Calculated properties

[rev-vdW-DF2] SiO2(101) (α-cristobalite, 4.9 single silanols/nm²), band of the O-H stretch of OH bonded to Si (one mode per cell) at the reacting site after the step Mg-O-H* + HfCl4 → Mg-O-HfCl3* + HCl (earlier: MgCp2 binds at O-H and loses Cp as CpH, then H2O replaces the grafted group's Cp with OH, releasing CpH), cell area 1.6 nm² (remark: the product may have lower forms): average length of the bonds undergoing the stretching vibration = 0.971 angstrom